First-principles data

compound  space group  theory  abs(C$_Q$) for Ga [MHz]  max. NQR freq. (Ga) [MHz]  EFG V$_{zz}$ (O) [×10²¹ V/m²]  asymmetry parameter η of the O EFG tensor  abs(C$_Q$) for O [MHz]  max. NQR freq. (O) [MHz]
C$_4$H$_{12}$GaNO  #14  r2SCAN+rVV10  74.7  39.9  25.8  0.29  16.0  4.71